Computed values

With RPBE, we obtain for Ru substitution for Si at the (112)[1-10] symmetric tilt GB in C11b-type WSi2 (A = 0.82 nm² per solute) (remark: not checked against measurements; the solute relaxes over 1 Å off that site) a minimum segregation energy over all sites, relative to a substitutional site in bulk WSi2 (negative if bound) of -2.08 eV.